Formula, Symmetry, Method, Result
RbPdAsS4, I4/mcm, r²SCAN+rVV10, As NQCC (absolute value) 23.8 MHz; highest zero-field quadrupole resonance frequency of the As nuclei 11.9 MHz; principal component of the electric field gradient at the sulfur site 18.1 ×10²¹ V/m²; S quadrupolar asymmetry parameter ηQ 0.83; S NQCC (absolute value) 30.3 MHz; highest zero-field quadrupole resonance frequency of the S nuclei 16.8 MHz
HfO6Sr2V, C2/m, r²SCAN+U, Hf NQCC (absolute value) 704 MHz; highest zero-field quadrupole resonance frequency of the Hf nuclei 150 MHz; principal component of the electric field gradient at the vanadium site 5.89 ×10²¹ V/m²; V quadrupolar asymmetry parameter ηQ 0.16; V NQCC (absolute value) 7.41 MHz; highest zero-field quadrupole resonance frequency of the V nuclei 1.58 MHz
OSb2Sc4, I4/mmm, DFT-r2SCAN, O NQCC (absolute value) 2.49 MHz; highest zero-field quadrupole resonance frequency of the O nuclei 0.746 MHz
LiLa2Rh4P3, P-4m2, DFT-r2SCAN, La NQCC (absolute value) 33.3 MHz; highest zero-field quadrupole resonance frequency of the La nuclei 7.05 MHz
IInS, P21/c, r²SCAN+rVV10, S NQCC (absolute value) 13.6 MHz; highest zero-field quadrupole resonance frequency of the S nuclei 7.11 MHz; principal component of the electric field gradient at the iodine site 44.5 ×10²¹ V/m²; I quadrupolar asymmetry parameter ηQ 0.47; I NQCC (absolute value) 741 MHz; highest zero-field quadrupole resonance frequency of the I nuclei 214 MHz
AlCoLa, C2/m, DFT-r2SCAN, Co NQCC (absolute value) 104 MHz; highest zero-field quadrupole resonance frequency of the Co nuclei 22.1 MHz; principal component of the electric field gradient at the aluminum site 2.81 ×10²¹ V/m²; Al quadrupolar asymmetry parameter ηQ 0.92; Al NQCC (absolute value) 9.95 MHz; highest zero-field quadrupole resonance frequency of the Al nuclei 2.67 MHz
CaGeO4Zn, Cmcm, DFT-r2SCAN, Zn NQCC (absolute value) 19.7 MHz; highest zero-field quadrupole resonance frequency of the Zn nuclei 5.32 MHz; principal component of the electric field gradient at the germanium site 3.79 ×10²¹ V/m²; Ge quadrupolar asymmetry parameter ηQ 0.52; Ge NQCC (absolute value) 17.9 MHz; highest zero-field quadrupole resonance frequency of the Ge nuclei 2.92 MHz
B2O6RhSr, R-3, DFT-r2SCAN, O NQCC (absolute value) 5.28 MHz; highest zero-field quadrupole resonance frequency of the O nuclei 1.46 MHz
BiCdCsI6, P312, r²SCAN+rVV10, Bi NQCC (absolute value) 8.69 MHz; highest zero-field quadrupole resonance frequency of the Bi nuclei 1.45 MHz; principal component of the electric field gradient at the cadmium site -0.52 ×10²¹ V/m²; Cd quadrupolar asymmetry parameter ηQ 0.00; principal component of the electric field gradient at the iodine site -31.9 ×10²¹ V/m²; I quadrupolar asymmetry parameter ηQ 0.74
As4HfNi2Pd2TiZr, Pm, DFT-r2SCAN, Zr NQCC (absolute value) 13.7 MHz; highest zero-field quadrupole resonance frequency of the Zr nuclei 4.10 MHz; principal component of the electric field gradient at the titanium site 0.63 ×10²¹ V/m²; Ti quadrupolar asymmetry parameter ηQ 0.87; Ti NQCC (absolute value) 3.74 MHz; highest zero-field quadrupole resonance frequency of the Ti nuclei 0.736 MHz
LiCaGaF6, P-31c, DFT-r2SCAN, Ca NQCC (absolute value) 1.01 MHz; highest zero-field quadrupole resonance frequency of the Ca nuclei 0.216 MHz; principal component of the electric field gradient at the gallium site 0.57 ×10²¹ V/m²; Ga quadrupolar asymmetry parameter ηQ 0.00; Ga NQCC (absolute value) 2.36 MHz; highest zero-field quadrupole resonance frequency of the Ga nuclei 1.18 MHz
CaCoLa2Sr, P4/mmm, DFT-r2SCAN, Ca NQCC (absolute value) 5.50 MHz; highest zero-field quadrupole resonance frequency of the Ca nuclei 1.18 MHz; principal component of the electric field gradient at the lanthanum site -3.70 ×10²¹ V/m²; La quadrupolar asymmetry parameter ηQ 0.06; La NQCC (absolute value) 18.4 MHz; highest zero-field quadrupole resonance frequency of the La nuclei 3.95 MHz
IrNiO6Pd, P-31c, r²SCAN+U, O NQCC (absolute value) 6.28 MHz; highest zero-field quadrupole resonance frequency of the O nuclei 1.83 MHz
NaSbCl2F4, P42/m, DFT-r2SCAN, Sb NQCC (absolute value) 92.6 MHz; highest zero-field quadrupole resonance frequency of the Sb nuclei 27.7 MHz; principal component of the electric field gradient at the chlorine site 24.5 ×10²¹ V/m²; Cl quadrupolar asymmetry parameter ηQ 0.00; Cl NQCC (absolute value) 48.3 MHz; highest zero-field quadrupole resonance frequency of the Cl nuclei 24.2 MHz
AsGaNi2, P21/c, DFT-r2SCAN, As NQCC (absolute value) 56.1 MHz; highest zero-field quadrupole resonance frequency of the As nuclei 28.8 MHz
Tl2SrCuCl5, Cmc21, r²SCAN+rVV10, Cu NQCC (absolute value) 12.6 MHz; highest zero-field quadrupole resonance frequency of the Cu nuclei 6.62 MHz
F3KMn, I4/mcm, r²SCAN+U, Mn NQCC (absolute value) 1.97 MHz; highest zero-field quadrupole resonance frequency of the Mn nuclei 0.592 MHz
BiBr6MnTl, P-31c, r²SCAN+U+rVV10, Br NQCC (absolute value) 139 MHz; highest zero-field quadrupole resonance frequency of the Br nuclei 75.9 MHz
BInIr2Ni, P4/mmm, DFT-r2SCAN, In NQCC (absolute value) 96.6 MHz; highest zero-field quadrupole resonance frequency of the In nuclei 16.1 MHz; principal component of the electric field gradient at the boron site 0.48 ×10²¹ V/m²; B quadrupolar asymmetry parameter ηQ 0.00; B NQCC (absolute value) 0.475 MHz; highest zero-field quadrupole resonance frequency of the B nuclei 0.237 MHz
H6NaNiY, F-43m, DFT-r2SCAN, H NQCC (absolute value) 0.030 MHz; highest zero-field quadrupole resonance frequency of the H nuclei 0.028 MHz
O9Sr3Ti2V, C2/m, r²SCAN+U, V NQCC (absolute value) 4.28 MHz; highest zero-field quadrupole resonance frequency of the V nuclei 0.918 MHz
CrSbTe3, Pnma, r²SCAN+rVV10, Sb NQCC (absolute value) 191 MHz; highest zero-field quadrupole resonance frequency of the Sb nuclei 56.3 MHz
EuGaGe, P63/mmc, DFT-r2SCAN, Ge NQCC (absolute value) 15.0 MHz; highest zero-field quadrupole resonance frequency of the Ge nuclei 2.50 MHz
Ti4C2SeS, P-6m2, DFT-r2SCAN, S NQCC (absolute value) 3.24 MHz; highest zero-field quadrupole resonance frequency of the S nuclei 1.62 MHz